Within r2SCAN+rVV10 on rev-vdW-DF2 geometries, an ordered monolayer of the thiol C18H38S (R-SH → RS* + H*, R = octadecyl, H* on a surface anion) on bare β-Ga2O3(010) (remark: this kind of calculation missed its lab check; at one density or more, includes a rearrangement of the surface) is found to have a SAM packing density with the lowest energy per adsorbate (1.46 vs 2.91 vs 4.37) of 1.46 molecules/nm².
Within optB88-vdW on rev-vdW-DF2 geometries, an ordered monolayer of the thiol C4H10S (R-SH → RS* + ½ H2, R = butyl) on bare RuAl(110) (remark: this kind of calculation missed its lab check; r2SCAN+rVV10's magnetism here may be an artefact) is found to have a SAM packing density with the lowest energy per adsorbate (3.19 vs 3.99 vs 5.32) of 3.99 molecules/nm².
Within BEEF-vdW on rev-vdW-DF2 geometries, an ordered monolayer of the carboxylic acid C13H23F3O2 (R-COOH → RCOO* + H*, R = 12,12,12-trifluorododecyl, H* on a surface anion) on bare ZnO(10-10) in the wurtzite structure (remark: this kind of calculation missed its lab check) is found to have a SAM packing density with the lowest energy per adsorbate (2.39 vs 2.98 vs 3.98) of 2.98 molecules/nm².